Calculated properties

According to PBE0-D3(BJ)/SMD//B3LYP-D4 with no outer waters, the aqueous conversion of [Co(HO2)(OH)(H2O)4] (octahedral, quartet, ligand bound by 1 O, protonated at O) to [Co(H2O2)(OH)2(H2O)2] (trigonal bipyramidal, quartet, ligand bound by 1 OH, protonated at O and coordinated O) (balanced by liquid water; ligand, in any protonation state: peroxide) (remark: not checked against measurements) has a standard Gibbs energy change at 25 °C of -2.1 kJ/mol.
At the PBE0-D3(BJ)/SMD//B3LYP-D4 with no outer waters level, the aqueous conversion of [Ti(H3SiO4)(OH)3(H2O)2] (distorted octahedral, singlet, ligand bound by 1 O, protonated at O ×3) to [Ti(H3SiO4)(OH)3] (tetrahedral, singlet, ligand bound by 1 O, protonated at O ×3) (balanced by liquid water; ligand, in any protonation state: silicate) (remark: not checked against measurements) shows a standard Gibbs energy change at 25 °C of -12.8 kJ/mol.
According to ωB97M-V/SMD//B3LYP-D4 with 12 explicit outer waters and a learned potential's vibrations, the aqueous conversion of [Ni(NH2O)(H2O)5]⁺ (octahedral, triplet, ligand bound by 1 amine N) to [Ni(NH2OH)(OH)(H2O)4]⁺ (octahedral, triplet, ligand bound by 1 O on N, protonated at amine N) (balanced by liquid water; ligand, in any protonation state: hydroxylamine) (remark: not checked against measurements; unsure by about 10 kJ/mol) has a standard Gibbs energy change at 25 °C of 0.0 kJ/mol.
At the r2SCAN-D4/SMD//B3LYP-D4 with no outer waters level, the aqueous conversion of [RuO(O2)(OH)3]⁻ (trigonal bipyramidal, triplet, ligand bound by 1 O) to [RuO2(HO2)(OH)2]⁻ (trigonal bipyramidal, singlet, ligand bound by 1 O, protonated at O) (balanced by liquid water; ligand, in any protonation state: peroxide) (remark: not checked against measurements; a ligand is largely a radical, so the oxidation state is only formal) shows a standard Gibbs energy change at 25 °C of -9.5 kJ/mol.
At the ωB97M-V/SMD//B3LYP-D4 with no outer waters level, the aqueous conversion of [Cu(CH4N2O)(H2O)5]²⁺ (octahedral, doublet, ligand bound by 1 carbonyl O) to [Cu(CH4N2O)(H2O)4]²⁺ (square pyramidal, doublet, ligand bound by 1 carbonyl O) (balanced by liquid water; ligand, in any protonation state: urea) (remark: not checked against measurements) shows a standard Gibbs energy change at 25 °C of 8.0 kJ/mol.
At the r2SCAN-D4/SMD//B3LYP-D4 with no outer waters level, the aqueous conversion of [Cu(C2H7O7P2)(H2O)4]⁺ (octahedral, doublet, ligand bound by 1 alcohol OH and 1 phosphoryl O, protonated at coordinated alcohol O and phosphoryl O ×3) to [Cu(C2H7O7P2)(H2O)3]⁺ (square pyramidal, doublet, ligand bound by 2 phosphoryl O, protonated at alcohol O and phosphoryl O ×3) (balanced by liquid water; ligand, in any protonation state: 1-hydroxyethane-1,1-diphosphonate) (remark: not checked against measurements) shows a standard Gibbs energy change at 25 °C of 7.0 kJ/mol.
According to ωB97M-V/SMD//B3LYP-D4 with no outer waters, the aqueous conversion of [Cu(C7H5O2)(H2O)5]⁺ (octahedral, doublet, ligand bound by 1 carboxyl O) to [Cu(C7H5O2)(H2O)4]⁺ (square pyramidal, doublet, ligand bound by 1 carboxyl O) (balanced by liquid water; ligand, in any protonation state: benzoate) (remark: not checked against measurements) has a standard Gibbs energy change at 25 °C of 1.8 kJ/mol.
According to PBE0-D3(BJ)/SMD//B3LYP-D4 with no outer waters, the aqueous conversion of [Bi(HO2)2(H2O)4]⁺ (roughly octahedral, singlet, ligand bound by 2 O, protonated at O ×2) to [Bi(HO2)2(H2O)5]⁺ (pentagonal bipyramidal, singlet, ligand bound by 2 O, protonated at O ×2) (balanced by liquid water; ligand, in any protonation state: peroxide) (remark: not checked against measurements) has a standard Gibbs energy change at 25 °C of 13.9 kJ/mol.
According to ωB97M-V/SMD//B3LYP-D4 with no outer waters, the aqueous conversion of [Cu(OH)(H2O)5]²⁺ (octahedral, triplet) to [Cu(OH)(H2O)4]²⁺ (square pyramidal, triplet) (balanced by liquid water) (remark: not checked against measurements; a ligand is largely a radical, so the oxidation state is only formal) has a standard Gibbs energy change at 25 °C of 12.4 kJ/mol.
According to r2SCAN-D4/SMD//B3LYP-D4 with no outer waters, the aqueous conversion of [Fe(CN)(H2O)5]²⁺ (octahedral, sextet, ligand bound by 1 C) to [Fe(HCN)(OH)(H2O)4]²⁺ (octahedral, sextet, ligand bound by 1 N, protonated at C) (balanced by liquid water; ligand, in any protonation state: cyanide) (remark: not checked against measurements) has a standard Gibbs energy change at 25 °C of -24.2 kJ/mol.
At the ωB97M-V/SMD//B3LYP-D4 with no outer waters level, the aqueous conversion of [Ce(C2H4O2)(OH)(H2O)7]³⁺ (capped square antiprismatic, singlet, ligand bound by 1 carboxyl O, protonated at carboxyl O) to [Ce(C2H3O2)(H2O)8]³⁺ (capped square antiprismatic, singlet, ligand bound by 1 carboxyl O) (balanced by liquid water; ligand, in any protonation state: acetate) (remark: not checked against measurements) shows a standard Gibbs energy change at 25 °C of -0.2 kJ/mol.
According to r2SCAN-D4/SMD//B3LYP-D4 with no outer waters, the aqueous conversion of [Bi(C3H4N2)(OH)(H2O)4]²⁺ (pentagonal pyramidal, singlet, ligand bound by 1 ring N, protonated at ring N) to [Bi(C3H4N2)(OH)(H2O)5]²⁺ (pentagonal bipyramidal, singlet, ligand bound by 1 ring N, protonated at ring N) (balanced by liquid water; ligand, in any protonation state: pyrazole) (remark: not checked against measurements) has a standard Gibbs energy change at 25 °C of 2.6 kJ/mol.
At the PBE0-D3(BJ)/SMD//B3LYP-D4 with no outer waters level, the aqueous conversion of [Y(OH)(H2O)7]²⁺ (dodecahedral, singlet) to [Y(OH)(H2O)5]²⁺ (octahedral, singlet) (balanced by liquid water) (remark: not checked against measurements) shows a standard Gibbs energy change at 25 °C of -1.3 kJ/mol.
According to PBE0-D3(BJ)/SMD//B3LYP-D4 with no outer waters, the aqueous conversion of [Ge(C4H4O6)(OH)3(H2O)]⁻ (distorted octahedral, singlet, ligand bound by 1 alcohol O and 1 carboxyl O, protonated at alcohol O and carboxyl O) to [Ge(C4H4O6)(OH)3]⁻ (trigonal bipyramidal, singlet, ligand bound by 1 alcohol O and 1 carboxyl O, protonated at alcohol O and carboxyl O) (balanced by liquid water; ligand, in any protonation state: L-tartrate) (remark: not checked against measurements) has a standard Gibbs energy change at 25 °C of -21.8 kJ/mol.
According to r2SCAN-D4/SMD//B3LYP-D4 with no outer waters, the aqueous conversion of [Mn(C2H6O7P2)(H2O)4] (octahedral, sextet, ligand bound by 2 phosphoryl O, protonated at alcohol O and phosphoryl O ×2) to [Mn(C2H6O7P2)(H2O)5] (octahedral, sextet, ligand bound by 1 phosphoryl O, protonated at alcohol O and phosphoryl O ×2) (balanced by liquid water; ligand, in any protonation state: 1-hydroxyethane-1,1-diphosphonate) (remark: not checked against measurements) has a standard Gibbs energy change at 25 °C of 17.6 kJ/mol.
At the LC-ωPBE-D3(BJ)/SMD//B3LYP-D4 with no outer waters level, the aqueous conversion of [VO2(H3PO4)(H2O)3]⁺ (distorted octahedral, singlet, ligand bound by 1 phosphoryl O, protonated at phosphoryl O ×3) to [VO(H2PO4)(OH)(H2O)3]⁺ (octahedral, singlet, ligand bound by 1 phosphoryl O, protonated at phosphoryl O ×2) (balanced by liquid water; ligand, in any protonation state: phosphate) (remark: not checked against measurements) shows a standard Gibbs energy change at 25 °C of 5.5 kJ/mol.
According to LC-ωPBE-D3(BJ)/SMD//B3LYP-D4 with no outer waters, the aqueous conversion of [Ce(SO4)2(OH)(H2O)5]²⁻ (dodecahedral, doublet, ligand bound by 2 sulfuryl O) to [Ce(SO4)2(OH)(H2O)4]²⁻ (dodecahedral, doublet, ligand bound by 3 sulfuryl O) (balanced by liquid water; ligand, in any protonation state: sulfate) (remark: not checked against measurements) has a standard Gibbs energy change at 25 °C of -18.8 kJ/mol.
According to ωB97M-V/SMD//B3LYP-D4 with no outer waters, the aqueous conversion of [Sn(OH)(H2O)3]⁺ (distorted seesaw, singlet) to [Sn(OH)(H2O)4]⁺ (square pyramidal, singlet) (balanced by liquid water) (remark: not checked against measurements) has a standard Gibbs energy change at 25 °C of 10.8 kJ/mol.
At the ωB97M-V/SMD//B3LYP-D4 with 12 explicit outer waters and a learned potential's vibrations level, the aqueous conversion of [TiO(C3H2O4)(H2O)3] (octahedral, singlet, ligand bound by 2 carboxyl O) to [Ti(C3H2O4)(OH)2(H2O)2] (octahedral, singlet, ligand bound by 2 carboxyl O) (balanced by liquid water; ligand, in any protonation state: malonate) (remark: not checked against measurements; unsure by about 10 kJ/mol) shows a standard Gibbs energy change at 25 °C of 1.0 kJ/mol.
At the LC-ωPBE-D3(BJ)/SMD//B3LYP-D4 with no outer waters level, the aqueous conversion of [In(C4H4O5)(H2O)3]⁺ (octahedral, singlet, ligand bound by 1 alcohol OH and 2 carboxyl O, protonated at coordinated alcohol O) to [In(C4H4O5)(H2O)4]⁺ (pentagonal bipyramidal, singlet, ligand bound by 1 alcohol OH and 2 carboxyl O, protonated at coordinated alcohol O) (balanced by liquid water; ligand, in any protonation state: L-malate) (remark: not checked against measurements) shows a standard Gibbs energy change at 25 °C of 17.8 kJ/mol.
At the ωB97M-V/SMD//B3LYP-D4 with no outer waters level, the aqueous conversion of [Zr(H3SiO4)(OH)3(H2O)2] (distorted octahedral, singlet, ligand bound by 1 O, protonated at O ×3) to [Zr(H3SiO4)(OH)3(H2O)3] (capped trigonal prismatic, singlet, ligand bound by 1 O, protonated at O ×3) (balanced by liquid water; ligand, in any protonation state: silicate) (remark: not checked against measurements) shows a standard Gibbs energy change at 25 °C of 44.0 kJ/mol.
According to PBE0-D3(BJ)/SMD//B3LYP-D4 with no outer waters, the aqueous conversion of [Ge(H2PO4)2(OH)2(H2O)] (trigonal bipyramidal, singlet, ligand bound by 2 phosphoryl O, protonated at phosphoryl O ×4) to [Ge(H2PO4)(H3PO4)(OH)3] (trigonal bipyramidal, singlet, ligand bound by 2 phosphoryl O, protonated at phosphoryl O ×5) (balanced by liquid water; ligand, in any protonation state: phosphate) (remark: not checked against measurements) has a standard Gibbs energy change at 25 °C of 1.5 kJ/mol.
According to ωB97M-V/SMD//B3LYP-D4 with no outer waters, the aqueous conversion of [In(C2H8N2)(H2O)4]³⁺ (octahedral, singlet, ligand bound by 2 amine N) to [In(C2H9N2)(OH)(H2O)4]³⁺ (octahedral, singlet, ligand bound by 1 amine N, protonated at amine N) (balanced by liquid water; ligand, in any protonation state: ethylenediamine) (remark: not checked against measurements) has a standard Gibbs energy change at 25 °C of 15.2 kJ/mol.
According to ωB97M-V/SMD//B3LYP-D4 with no outer waters, the aqueous conversion of [InCl3(H2O)3] (distorted octahedral, singlet) to [InCl3(H2O)] (tetrahedral, singlet) (balanced by liquid water) (remark: not checked against measurements) has a standard Gibbs energy change at 25 °C of 13.6 kJ/mol.
At the LC-ωPBE-D3(BJ)/SMD//B3LYP-D4 with no outer waters level, the aqueous conversion of [PbCl(H2O)3]⁺ (distorted seesaw, singlet) to [PbCl(H2O)4]⁺ (square pyramidal, singlet) (balanced by liquid water) (remark: not checked against measurements) shows a standard Gibbs energy change at 25 °C of 8.0 kJ/mol.
At the PBE0-D3(BJ)/SMD//B3LYP-D4 with no outer waters level, the aqueous conversion of [Cu(C2H4N4)(H2O)2]⁺ (T-shaped, singlet, ligand bound by 1 ring N, protonated at ring N) to [Cu(C2H4N4)(H2O)]⁺ (linear, singlet, ligand bound by 1 ring N, protonated at ring N) (balanced by liquid water; ligand, in any protonation state: 3-amino-1,2,4-triazole) (remark: not checked against measurements) shows a standard Gibbs energy change at 25 °C of -4.4 kJ/mol.
According to LC-ωPBE-D3(BJ)/SMD//B3LYP-D4 with no outer waters, the aqueous conversion of [WO(HO2)(O2)2(H2O)]⁻ (distorted pentagonal bipyramidal, singlet, ligand bound by 5 O, protonated at O) to [WO(H2O2)(O2)2(OH)]⁻ (pentagonal bipyramidal, singlet, ligand bound by 4 O and 1 OH, protonated at O and coordinated O) (balanced by liquid water; ligand, in any protonation state: peroxide) (remark: not checked against measurements; a structure keeps a stray imaginary mode) has a standard Gibbs energy change at 25 °C of -0.9 kJ/mol.
According to r2SCAN-D4/SMD//B3LYP-D4 with no outer waters, the aqueous conversion of [Co(CH2N5)(OH)(H2O)3] (trigonal bipyramidal, quartet, ligand bound by 1 ring N) to [Co(CH2N5)(OH)(H2O)4] (octahedral, quartet, ligand bound by 1 ring N) (balanced by liquid water; ligand, in any protonation state: 5-aminotetrazolate) (remark: not checked against measurements) has a standard Gibbs energy change at 25 °C of 7.6 kJ/mol.
At the r2SCAN-D4/SMD//B3LYP-D4 with no outer waters level, the aqueous conversion of [Ga(C6H5N3)(OH)(H2O)4]²⁺ (octahedral, singlet, ligand bound by 1 ring N, protonated at ring N) to [Ga(C6H5N3)(OH)(H2O)3]²⁺ (trigonal bipyramidal, singlet, ligand bound by 1 ring N, protonated at ring N) (balanced by liquid water; ligand, in any protonation state: benzotriazole) (remark: not checked against measurements) shows a standard Gibbs energy change at 25 °C of 21.4 kJ/mol.
At the ωB97M-V/SMD//B3LYP-D4 with no outer waters level, the aqueous conversion of [ZrF(OH)3(H2O)2] (distorted octahedral, singlet) to [ZrF(OH)3(H2O)] (trigonal bipyramidal, singlet) (balanced by liquid water) (remark: not checked against measurements) shows a standard Gibbs energy change at 25 °C of 15.9 kJ/mol.
At the PBE0-D3(BJ)/SMD//B3LYP-D4 with no outer waters level, the aqueous conversion of [Mn(C2H4NO2)(H2O)4]⁺ (octahedral, sextet, ligand bound by 1 amine N and 1 carboxyl O) to [Mn(C2H4NO2)(H2O)3]⁺ (trigonal bipyramidal, sextet, ligand bound by 1 amine N and 1 carboxyl O) (balanced by liquid water; ligand, in any protonation state: glycinate) (remark: not checked against measurements) shows a standard Gibbs energy change at 25 °C of 8.1 kJ/mol.
At the PBE0-D3(BJ)/SMD//B3LYP-D4 with no outer waters level, the aqueous conversion of [Y(HO2)2(OH)(H2O)3] (distorted dodecahedral, singlet, ligand bound by 2 O and 2 OH, protonated at coordinated O ×2) to [Y(HO2)2(OH)(H2O)4] (dodecahedral, singlet, ligand bound by 2 O and 1 OH, protonated at O and coordinated O) (balanced by liquid water; ligand, in any protonation state: peroxide) (remark: not checked against measurements) shows a standard Gibbs energy change at 25 °C of 17.2 kJ/mol.